First-principles data

DFT-r2SCAN run on InGaZnO4 in a low-density amorphous state at 5.24 g/cm³, O atom (neighbours Ga at 1.87 Å (which has 4 O), Zn at 2.02 Å (3 O), In at 2.06 Å (4 O); 2.64 Å from the defect) at an O vacancy holding one H (charge +1; as H on metal; the missing O was bonded to 2 Ga and 1 Zn; nearest metals Ga at 1.7 Å, Zn at 1.8 Å, Ga at 2.8 Å, Zn at 3.4 Å and Ga at 3.7 Å) (remark: not checked against measurements; a learned potential made the glass; the structure isn't a minimum in HSE06; includes a lasting rearrangement of the glass; without the cell's charged background, about 0.2 eV higher per unit of positive charge; with the core hole its sign may differ) finished: initial-state O 1s binding-energy shift (relative to its element's mean in the defect-free film) = 1.20 eV, initial-state O 1s binding-energy shift (relative to the same atom without the defect) = 0.57 eV